RuNiCuAl2 (110) in I4mm, slab thickness = 4.2 Å by r²SCAN → surface formation energy 2.07 J/m2
Sr3Cu2In4 (110) in C2/m, slab thickness = 8.6 Å by PET-MAD-S 1.6 (machine-learned potential) (remark: doubtful: the cells may differ in a second way, such as a distortion that only some of them made, so their differences needn't come from the stated change) → surface formation energy 0.67 J/m2
SrIrSi (100) in P4/nmm, slab thickness = 8.2 Å by r²SCAN → surface formation energy 1.18 J/m2
Sc2TiNbGe2 (001) in P-4m2, slab thickness = 7.3 Å by PET-OMAD-S (machine-learned potential) → surface formation energy 0.93 J/m2
CsAuS in Cmcm, (010) surface, 8.4 Å film by LDA → surface formation energy 0.29 J/m2
CoPtF6 in R-3, (10-10) surface, 7.2 Å film by r²SCAN+rVV10 (remark: doubtful: it includes the strain energy of another functional's geometry) → surface formation energy 1.04 J/m2
Mo4BSi in P4/mcc, (101) surface, 3.7 Å film by r²SCAN → surface formation energy 2.58 J/m2
ScRu2Bi (110) in Fm-3m, slab thickness = 6.8 Å by LDA (remark: doubtful: it includes the strain energy of another functional's geometry) → surface formation energy 1.92 J/m2
MgNi4P2 (11-20) in R-3m, slab thickness = 5.6 Å by HSE (remark: doubtful: it includes the strain energy of another functional's geometry) → surface formation energy 1.44 J/m2
CaZn4Al2 (101) in I4/mmm, slab thickness = 8.2 Å by HSE (remark: doubtful: it includes the strain energy of another functional's geometry) → surface formation energy 0.80 J/m2
SrRh2O6 (11-20) in P-31m, slab thickness = 10.4 Å by r²SCAN → surface formation energy 1.03 J/m2
Ti2NbGe2 in P4/mbm, (100) surface, 6.8 Å film by HSE (remark: doubtful: it includes the strain energy of another functional's geometry) → surface formation energy 2.52 J/m2
MgPtAs (110) in F-43m, slab thickness = 10.7 Å by HSE (remark: doubtful: it includes the strain energy of another functional's geometry) → surface formation energy 0.89 J/m2
Ti3Se4 (110) in C2/m, slab thickness = 13.3 Å by PET-OMat-S (machine-learned potential) → surface formation energy 0.66 J/m2
La5Ag4Cu in P4/mmm, (101) surface, 14.5 Å film by r²SCAN+rVV10 → surface formation energy 1.11 J/m2
BaCa2Sn in Cmcm, (001) surface, 9.0 Å film by r²SCAN → surface formation energy 0.62 J/m2
RuRh2 in I4/mmm, (001) surface, 11.3 Å film by HISS (remark: doubtful: it includes the strain energy of another functional's geometry) → surface formation energy 2.60 J/m2
Fr5HF4 in I4/m, (001) surface, 6.1 Å film by r²SCAN → surface formation energy 0.12 J/m2
orthorhombic LuFeO3 (001) in Pnma, slab thickness = 10.1 Å by GGA-PBEsol (remark: doubtful) → surface formation energy 1.19 J/m2
In2Al3P2As3 in Imm2, (100) surface, 4.1 Å film by HSE → surface formation energy 0.58 J/m2
Ca5PdAg4 (101) in P4/mmm, slab thickness = 10.6 Å by HISS (remark: doubtful: it includes the strain energy of another functional's geometry) → surface formation energy 0.72 J/m2
HfCoSi2 (100) in Cmcm, slab thickness = 9.3 Å by WC (remark: doubtful: it includes the strain energy of another functional's geometry) → surface formation energy 2.10 J/m2
TaW2Mo4 (010) in Cm, slab thickness = 4.7 Å by GGA-PBEsol → surface formation energy 3.85 J/m2
Y2ZnIn (110) in Fm-3m, slab thickness = 7.7 Å by LDA (remark: doubtful: it includes the strain energy of another functional's geometry) → surface formation energy 1.19 J/m2
Ti2TaNi2Al5 (101) in P4/mbm, slab thickness = 3.6 Å by GGA-PBEsol → surface formation energy 1.99 J/m2
disodium cyanamide (Na2CN2) in C2/m, (100)-oriented surface, slab thickness = 9.5 Å by GGA-PBEsol → surface formation energy 0.60 J/m2
YNi2Zn4 (101) in I4/mmm, slab thickness = 11.7 Å by HISS (remark: doubtful: it includes the strain energy of another functional's geometry) → surface formation energy 1.57 J/m2
Ti2Ge in P4/nmm, (001) surface, 14.2 Å film by r²SCAN → surface formation energy 1.57 J/m2
Mg3Se2Te in Cc, (010) surface, 6.5 Å film by HSE → surface formation energy 0.43 J/m2
Sc5Co2 (001) in C2/c, slab thickness = 9.5 Å by r²SCAN+rVV10 (remark: doubtful: it includes the strain energy of another functional's geometry) → surface formation energy 1.62 J/m2
CrGe2 (001) in Pnma, slab thickness = 8.2 Å by HSE12 (remark: doubtful: it includes the strain energy of another functional's geometry) → surface formation energy 0.44 J/m2
VPd5 (010) in Cmmm, slab thickness = 5.7 Å by r²SCAN → surface formation energy 1.49 J/m2